Simulation summary

crystal	symmetry	system	method	result
NbW	Pm$\bar{3}$m	-	DFT-PBEsol	crystal density 13.98 g/cm3; nearest-neighbor distance averaged over all atoms 2.774 Å; a-axis lattice constant 3.203 Å; average W-site bond length (8 nearest neighbors) 2.774 Å
Cd$_{3}$Zn$_{3}$SSe$_{5}$	P3m1	-	DFT-HSE06	calculated band gap 1.70 eV
SrN2	I4/mmm	-	rev-vdW-DF2	DOS near E$_{F}$ (about ±0.2 eV) 0.520 states/eV per atom; ⟨v$_{F}$⟩ 5.092 10⁵ m/s
CsGdMnSe$_{3}$	Cmcm	-	PBE+U	formation energy per atom -1.58 eV/atom
PbO	-	sheet, +2% uniaxial strain along a shortest lattice vector, other dimensions held	PET-OMat-S (machine-learned potential)	strain energy per atom 1.631 meV per atom; uniaxial stress (tension positive) 0.606 N/m
Ta$_{4}$GaTe$_{4}$Se$_{4}$	F$\bar{4}$3m	-	PET-MAD-S 1.6 (machine-learned potential)	formation energy per atom -0.70 eV/atom
YMoSe3	P3m1	-	PBE+D3(BJ)	magnetic moment 0.25 Bohr magnetons per atom
LiFe2Tl	P63/mmc	-	SevenNet-l3i5 (machine-learned potential)	atomic volume 15.1 A^3/atom
antiperovskite Sc3InN	Pm-3m	-	DFT-PBEsol	DOS near E$_{F}$ (about ±0.2 eV) 0.460 states/eV per atom; polycrystalline shear modulus in the Voigt-Reuss-Hill approximation 88.97 GPa; polycrystalline Young's modulus (Hill) 212.2 GPa; elastic stiffness constant C$_{11}$ 234.3 GPa; elastic stiffness constant C$_{12}$ 55.45 GPa; elastic stiffness constant C$_{44}$ 88.66 GPa
CdSi$_{2}$	R$\bar{3}$m	-	MACE-MPA-0 (machine-learned potential)	formation energy per atom 0.27 eV/atom
CsGaOTe	Pmm2	-	rSCAN	DOS near E$_{F}$ (about ±0.2 eV) 0.174 states/eV per atom; ⟨v$_{F}$⟩ 9.574 10⁵ m/s
Co3SmP7	No. 167	-	DFT-PBE	a-axis lattice constant 8.220 Å; lattice parameter c 17.40 Å